Crystal, Case, Functional, Remark, q_IAO(Zn) in the ground state [e]
amorphous SiO2 on amorphous InGaZnO4 (model 2), Zn atom (bonded to 4 O at 1.84 to 2.13 Å; 5.4 Å from the defect's centre; 1.7 Å into the amorphous InGaZnO4 from the interface) at an O vacancy with added H (charge +3; 0.3 Å into the amorphous InGaZnO4 from the interface) in a stack, HSE, one small model of the interface; includes a wider rearrangement of the stack; atoms move off their sites; the passivant doesn't stay bonded at the defect, 1.53